Simulation summary

According to DFT-r2SCAN, the V_Al–He complex in ScAl (space group #221) (He adjacent to 8 Sc and 6 Al) has a He vibrational energy ħω (lowest of three modes, frozen host lattice) of 33 meV, an intermediate ħω of the three localized He modes in a rigid host lattice of 33 meV and a vibrational quantum hν of He in a rigid host (stiffest of three modes) of 33 meV.